First-principles data

PBEsol gives tetragonal InSc2N3 (I4/mmm, no. 139) ((001) in-plane biaxial strain of +2.25%, no out-of-plane cell relaxation) an energy relative to the unstrained cell of 15.84 meV/atom and a mean in-plane stress, positive in tension of 9.383 GPa.